DFT results

According to HSE06 ΔSCF on r²SCAN geometries, a Mg substitutional on Si complexed with a Mg substitutional on Si in β-silicon nitride (charge -2, atom: N with 2 Si at 1.62 to 1.65 Å and 1 Mg at 1.93 Å, 1.9 Å from the defect) (remark: such values missed their lab check) has a N 1s BE shift referenced to the same crystallographic site in the pristine host of -2.58 eV and a N 1s core-level shift with respect to the site-averaged pristine bulk value of -2.48 eV. At the HSE06 ΔSCF on r²SCAN+rVV10 geometries level, an N atom (bonded to 3 Si of the surface) of reacted NF3 (split into N (on Si) and 3 × F (on Si)) on dimerized Si(100) (2×1) with a monolayer of F, one on each dimer atom (surface concentration Γ = 0.85 nm⁻²) (remark: not checked against measurements; other products may be lower) shows a N 1s binding energy shift relative to N bonded to 3 F in gas-phase NF3 of -10.37 eV. At the HSE06 ΔSCF level, an N atom (bonded to 2 Al at 1.92 to 1.99 Å and 2 Ga at 1.94 to 1.96 Å; 3.2 Å from the defect's centre; 0.8 Å into the Al0.25Ga0.75N from the interface at the N face (000-1) of Al0.25Ga0.75N) at an N dangling bond (backed by three Ga) with O in place of the N (charge 0; 1.2 Å into the Al0.25Ga0.75N from the interface at the N face (000-1) of Al0.25Ga0.75N) in a stack of Al2O3 on (0001) Al0.25Ga0.75N (remark: atoms' shifts narrowly missed their lab check; one small model of the interface; the glass has partly ordered) shows a N 1s core-level shift relative to the mean binding energy inside defect-free Al0.25Ga0.75N of 0.05 eV. At the HSE06 ΔSCF on r²SCAN+rVV10 geometries level, an N atom (in C8H20HfN2; bonded to 2 C and Hf; one of 2 alike) of the adsorbed product of the step O-H* + O-Hf(NEt2)3* → (O)2Hf(NEt2)2* + HNEt2 (earlier: Hf(NEt2)4 binds at O-H and loses NEt2 as HNEt2) on amorphous SiO2 with 4.1 OH per nm² (coverage 0.69 per nm²) (remark: not checked against measurements; one small patch, and a learned potential made the glass; the surface is metastable, as it has a lower form; the product may have lower forms) shows a N 1s CLS referenced to N bonded to 2 C and Hf in free Hf(NEt2)4 molecule of 0.17 eV. At the PBEsol ΔSCF on HSE06 geometries level, an N atom (bonded to 1 Si at 1.78 Å and 3 Ga at 1.89 to 1.99 Å; 1.9 Å from the defect's centre; 0.9 Å into the GaN from the interface) at a Ga dangling bond (backed by three N) (charge +1; 1.0 Å into the GaN from the interface) in a stack of SiO2 on (1-100) GaN (remark: atoms' shifts narrowly missed their lab check; one small model of the interface) shows a N 1s chemical shift relative to the same atom in the absence of the defect of 1.02 eV, a N 1s initial-state shift referenced to the same atom without the defect of 1.13 eV and a final-state term of ΔE_B(N 1s) relative to the same atom in the defect-free model of -0.11 eV. According to RPBE ΔSCF on r²SCAN+rVV10 geometries, an N atom (bonded to 2 H and C, and to Ir of the surface) of intact adsorbed MeNH2 on bare Ir(111) (coverage 0.98 per nm²) (remark: not checked against measurements) has a core-level N 1s binding-energy shift (relative to N bonded to 2 H and C in gaseous MeNH2, after adding the adsorbate-free surface's work function) of 0.25 eV. At the HSE06 ΔSCF level, an N atom (bonded to 4 Ga at 1.94 to 2.08 Å; 3.1 Å from the defect's centre; 6.0 Å into the GaN from the interface at the N face (000-1) of GaN) at an N vacancy (charge -1; 6.0 Å into the GaN from the interface at the N face (000-1) of GaN) in a stack of slab of GaN with Si3N4-covered polar faces (remark: atoms' shifts narrowly missed their lab check; one small model of the interface) shows a N 1s core-level shift relative to the mean binding energy inside defect-free GaN of -0.46 eV. According to PBEsol ΔSCF on r²SCAN+rVV10 geometries, an N atom (in C8H24N4Ta; bonded to 2 C and Ta; accepting an H bond from O; one of 4 alike) of the adsorbed product of the step O-H* + Ta(NMe2)5 → O-Ta(NMe2)4* + HNMe2 on amorphous Ta2O5 with 4.7 OH per nm² (coverage 0.79 per nm²) (remark: not checked against measurements; one small patch, and a learned potential made the glass; the surface is metastable, as it has a lower form; the product may have lower forms) has a nitrogen 1s core-level binding-energy shift relative to N bonded to 2 C and Ta in gaseous Ta[N(CH3)2]5, mean of 5 atoms of this kind of -0.61 eV. According to PBEsol ΔSCF on r²SCAN geometries, an N atom (bonded to 5 Ti at 2.01 to 2.20 Å; 2.9 Å from the defect's centre; 2.5 Å into the electrode from the electrode's outer plane) at interstitial O (2.4 Å into the electrode from the electrode's outer plane) in a stack of monoclinic HfO2(010) slab contacted on both sides by TiN(001), with a surplus of 7.5 O atoms nm⁻² (remark: atoms' shifts narrowly missed their lab check; one small model of the interface; includes a wider rearrangement of the stack) has a N 1s chemical shift relative to the same atom in the absence of the defect of -0.16 eV, a N 1s initial-state shift referenced to the same atom without the defect of -0.12 eV and a final-state term of ΔE_B(N 1s) relative to the same atom in the defect-free model of -0.04 eV. At the PBEsol ΔSCF on r²SCAN geometries level, O on N's site next to interstitial H in h-BN (P63/mmc) (at the measured lattice, charge 0, atom: N with 3 B at 1.42 to 1.49 Å, 2.3 Å from the defect) (remark: such values missed their lab check) shows a N 1s XPS chemical shift relative to the defect-free host of -0.52 eV. At the r²SCAN ΔSCF on r²SCAN+rVV10 geometries level, an N atom (in H3N2; bonded to 2 H and N, and to Ge of the surface) of the adsorbed product of the step N2H4 → NHNH2* + H* (N2H4 dissociates at a bond to H) on bare Ge(100), with buckled dimers (p(2×2)) (coverage 0.78 per nm²) (remark: not checked against measurements; the product may have lower forms) shows a N 1s binding energy shift relative to N bonded to 2 H and N in gas-phase N2H4 of 0.08 eV, a N 1s BE shift due to initial-state effects (ref. N bound to 2 H and N in N2H4 vapour) of 3.31 eV and a final-state contribution to the N 1s core-level shift relative to N bonded to 2 H and N in gas-phase N2H4 of -3.23 eV. At the HSE06 ΔSCF level, an N atom (bonded to 2 Si at 1.72 to 1.77 Å and 1 Ga at 1.96 Å; 0.0 Å from the defect's centre; 1.3 Å into the amorphous Si3N4 from the interface at the metal face (0001) of Al0.25Ga0.75N) at an N dangling bond (backed by two Si and one Ga) (charge -1; 1.3 Å into the amorphous Si3N4 from the interface at the metal face (0001) of Al0.25Ga0.75N) in a stack of slab of Al0.25Ga0.75N with Si3N4-covered polar faces (remark: atoms' shifts narrowly missed their lab check; one small model of the interface; includes this model's interface dipole) shows a N 1s core-level shift relative to the mean binding energy inside defect-free Al0.25Ga0.75N of -0.75 eV. At the PBEsol ΔSCF on r²SCAN geometries level, a Ca substitutional on Ga complexed with an interstitial Be atom in hexagonal gallium nitride (charge +1, atom: N with 1 Be at 1.59 Å, 3 Ga at 1.98 Å and 1 Ca at 2.29 Å, 1.6 Å from the defect) (remark: such values missed their lab check) shows a N 1s XPS chemical shift relative to the defect-free host of 0.43 eV. According to r²SCAN ΔSCF on r²SCAN+rVV10 geometries, an N atom (in C8H26N4Zr; bonded to H, 2 C and Zr; donating an H bond to O; one of 2 alike) of reacted Zr(NMe2)4 (turned into C8H26N4Zr (with H2 from the slab, on O)) on hydroxylated monoclinic HfO2(-111) slab carrying 2.3 terminal OH groups, 2.3 bridging OH groups and 2.3 H2O molecules per square nanometer of surface (surface concentration Γ = 0.76 nm⁻²) (remark: not checked against measurements; other products may be lower) has a core-level shift (CLS) of N 1s relative to N with 2 C and one Zr as bonded neighbours in the isolated Zr(NMe2)4 molecule of 1.84 eV, an initial-state N 1s binding-energy shift vs. N bound to 2 C and Zr in Zr(NMe2)4(g) of 2.19 eV and a final-state effect in the N 1s core-level binding energy shift with respect to N coordinated to 2 C and Zr in gas-phase TDMAZ of -0.35 eV. According to PBEsol ΔSCF on r²SCAN+rVV10 geometries, an N atom (bonded to 2 C, and to Ti of the surface) of intact adsorbed imidazole on anatase TiO2(001) hydroxylated to 4.7 terminal OH groups/nm² (surface concentration Γ = 0.78 nm⁻²) (remark: not checked against measurements; the real surface's full reconstruction is left out) has a core-level N 1s binding-energy shift (relative to N bonded to 2 C in gaseous imidazole) of 0.60 eV. According to r²SCAN ΔSCF on r²SCAN+rVV10 geometries, an N atom (in H3N2; bonded to H and N, and to 2 In of the surface) of the adsorbed product of the step OH* + N2H4 → NHNH2* + H2O on hydroxylated bixbyite In2O3(111), with 3.4 bridging OH per nm² (coverage 0.56 per nm²) (remark: not checked against measurements; the product may have lower forms) has a N 1s binding energy shift relative to N bonded to 2 H and N in gas-phase N2H4 of -2.66 eV, a N 1s BE shift due to initial-state effects (ref. N bound to 2 H and N in N2H4 vapour) of 0.19 eV and a final-state contribution to the N 1s core-level shift relative to N bonded to 2 H and N in gas-phase N2H4 of -2.85 eV. At the r²SCAN ΔSCF on HSE06 geometries level, an N atom (bonded to 3 Si at 1.74 to 1.75 Å; 2.8 Å from the defect's centre; 1.4 Å into the amorphous Si4O5N2 from the interface) at a Si dangling bond (backed by three Si, a centre of the Pb family) with N in place of the Si (charge 0; 0.8 Å into the Si from the interface) in a stack of Si4O5N2 on (001)-oriented Si (remark: atoms' shifts narrowly missed their lab check; one small model of the interface) shows a ΔE_B(N 1s) referenced to the average line position inside the a-Si4O5N2 layer without the defect of -0.01 eV. According to r²SCAN ΔSCF, a Cu substitutional on Ga complexed with a N substitutional on As in zinc-blende gallium arsenide (#216) (charge -2, atom: N with 3 Ga at 1.99 Å and 1 Cu at 2.10 Å, part of the defect) (remark: such values missed their lab check; one k-point can split like atoms by about 0.3 eV) has a N 1s XPS chemical shift vs. N on the As site (q = 0) of -0.91 eV, a N 1s initial-state CLS vs. N_As (q = 0) of -1.03 eV and a final-state relaxation contribution to the N 1s BE shift (reference: N on the As sublattice at charge 0) of 0.12 eV. According to HSE06 ΔSCF on r²SCAN+rVV10 geometries, an N atom (in H3N2; bonded to 2 H and N, and to Al of the surface; donating an H bond to N) of the adsorbed product of the step N2H4 → NHNH2* + H* (N2H4 dissociates at a bond to H) on bare AlN(10-10) (coverage 1.08 per nm²) (remark: not checked against measurements; the product may have lower forms) has a N 1s binding energy shift relative to N bonded to 2 H and N in gas-phase N2H4 of -0.24 eV. According to r²SCAN ΔSCF on r²SCAN+rVV10 geometries, an N atom (bonded to 2 C and Si, and to In of the surface) of intact adsorbed SiMe2(NMe2)2 on bare InP(110) (coverage 0.68 per nm²) (remark: not checked against measurements) has a N 1s photoemission peak shift on the binding-energy scale, taking N coordinated to 2 C and one Si in vapor-phase SiMe2(NMe2)2 as zero of 0.41 eV, an initial-state term of the nitrogen 1s core-level shift (CLS), taking nitrogen bonded to 2 C and Si in an isolated (CH₃)₂Si[N(CH₃)₂]₂ molecule as zero of 2.37 eV and a ΔE_final(N 1s) (screening part of the BE shift, vs N bonded to 2 C and Si in gas-phase SiMe2(NMe2)2) of -1.96 eV. At the HSE06 ΔSCF on r²SCAN+rVV10 geometries level, an N atom (in C11H24N3Zr; bonded to H, 2 C and Zr; donating an H bond to O) of reacted ZrCp(NMe2)3 (turned into C11H24N3Zr (with H from the slab, on Ga and O)) on a-InGaZnO4 (6.9 OH/nm²) (surface concentration Γ = 0.86 nm⁻²) (remark: not checked against measurements; one small patch, and a learned potential made the glass; the surface is metastable, as it has a lower form; other products may be lower) shows a shift in N 1s binding energy from N bonded to 2 C and Zr in gas-phase ZrCp(NMe2)3 (mean over 3 atoms) of 1.91 eV. At the r²SCAN ΔSCF on HSE06 geometries level, an N atom (bonded to 3 Si at 1.75 to 1.76 Å; 4.8 Å from the defect's centre; 5.0 Å into the amorphous Si3N4 from the other interface) at an N vacancy (charge -3; 6.2 Å into the amorphous Si3N4 from the interface) in a stack of SiO2 on Si3N4 (remark: atoms' shifts narrowly missed their lab check; one small model of the interface; not converged with the cell's size) shows a N 1s chemical shift relative to the same atom in the absence of the defect of -1.34 eV. According to HSE06 ΔSCF, an N atom (bonded to 3 Si at 1.71 to 1.79 Å; 4.9 Å from the defect's centre; 0.2 Å into the amorphous Si3N4 from the interface) at interstitial H (charge -1; 0.8 Å into the Si from the interface) in a stack of Si3N4 on (001)-oriented Si (remark: atoms' shifts narrowly missed their lab check; one small model of the interface) has a N 1s chemical shift relative to the same atom in the absence of the defect of -0.31 eV. According to PBEsol ΔSCF on HSE06 geometries, an N atom (bonded to 1 Al at 1.90 Å and 3 Ga at 1.95 to 2.00 Å; 3.1 Å from the defect's centre; 1.6 Å into the Al0.25Ga0.75N from the interface at the N face (000-1) of GaN) at an N vacancy (charge 0; spin moment 1 μB; 1.6 Å into the Al0.25Ga0.75N from the interface at the N face (000-1) of GaN) in a stack of fully strained Al0.25Ga0.75N on (0001) GaN (remark: atoms' shifts narrowly missed their lab check; one small model of the interface; the alloy is an ordered stand-in; the mean of any spin-split line; includes this model's interface dipole) has a N 1s core-level shift relative to the mean binding energy inside defect-free GaN of -0.14 eV. According to PBEsol ΔSCF on HSE06 geometries, an N atom (bonded to 3 Si at 1.72 to 1.73 Å; 4.5 Å from the defect's centre; 1.0 Å into the amorphous SiO2 from the interface at the Si face (0001) of 4H-SiC) at an O vacancy (charge 0; 3.9 Å into the amorphous SiO2 from the interface at the Si face (0001) of 4H-SiC) in a stack of SiO2 (nitrided) on SiC (4H polytype, polar planes) (remark: atoms' shifts narrowly missed their lab check; one small model of the interface) has a N 1s chemical shift relative to the same atom in the absence of the defect of -0.02 eV, a N 1s initial-state shift referenced to the same atom without the defect of -0.01 eV and a final-state term of ΔE_B(N 1s) relative to the same atom in the defect-free model of -0.01 eV. According to HSE06 ΔSCF, an N atom (bonded to 4 Ga at 1.90 to 2.00 Å; 2.3 Å from the defect's centre; 6.2 Å into the GaN from the interface at the N face (000-1) of GaN) at interstitial H (charge -1; 4.9 Å into the GaN from the interface at the N face (000-1) of GaN) in a stack of Al2SiO5 on (0001) GaN (remark: atoms' shifts narrowly missed their lab check; one small model of the interface) has a N 1s core-level shift relative to the mean binding energy inside defect-free GaN of -0.58 eV. According to PBEsol ΔSCF on r²SCAN+rVV10 geometries, an N atom (in C5H14NOSn; bonded to 2 C and Sn, and to Zn of the surface) of the adsorbed product of the step O-Sn(iPr)(NMe2)2* + H2O → O-Sn(iPr)(NMe2)(OH)* + HNMe2 (earlier: Sn(iPr)(NMe2)3 binds at O-H and loses NMe2 as HNMe2) on (0001) face of wurtzite-structure ZnO after hydroxylation, carrying 5.6 OH bridges per nm² (surface concentration Γ = 0.92 nm⁻²) (remark: not checked against measurements; the slab has an unscreened polarization field; the product may have lower forms) has a core-level N 1s binding-energy shift (relative to N bonded to 2 C and Sn in gaseous Sn(iPr)(NMe2)3) of -1.67 eV. At the PBEsol ΔSCF on r²SCAN+rVV10 geometries level, an N atom (bonded to C and N, and to Ta of the surface) of intact adsorbed benzotriazole on bare cubic TaN(100), distorted (coverage 0.65 per nm²) (remark: not checked against measurements; the thin slab distorts; the surface is metastable, as it has a lower form; the slab is probably too thin, so it may be 0.4 eV off) shows a core-level N 1s binding-energy shift (relative to N bonded to N and C in gaseous benzotriazole, after adding the adsorbate-free surface's work function) of -2.83 eV. At the PBEsol ΔSCF on r²SCAN+rVV10 geometries level, an N atom (in C6H19N3OTa; bonded to 2 C and Ta; accepting an H bond from O; one of 2 alike) of the adsorbed product of the step O-Ta(NMe2)4* + H2O → O-Ta(NMe2)3(OH)* + HNMe2 (earlier: Ta(NMe2)5 binds at O-H and loses NMe2 as HNMe2) on hydroxylated hexagonal La2O3(0001) (10.0 OH/nm²) (surface concentration Γ = 0.83 nm⁻²) (remark: not checked against measurements; one of several forms of this termination; the surface is metastable, as it has a lower form; the product may have lower forms; a little less sure, as it converged slowly) shows a nitrogen 1s core-level binding-energy shift relative to N bonded to 2 C and Ta in gaseous Ta[N(CH3)2]5, mean of 5 atoms of this kind of -1.53 eV. At the HSE06 ΔSCF on r²SCAN+rVV10 geometries level, an N atom (bonded to 2 C) of intact adsorbed 1,2,4-triazole on hydroxylated (-111) face of monoclinic-phase ZrO2 bearing 4.5 bridging OH groups per square nanometer (surface concentration Γ = 0.75 nm⁻²) (remark: not checked against measurements) shows a core-level N 1s binding-energy shift (relative to N bonded to 2 C in gaseous triazole) of -0.79 eV.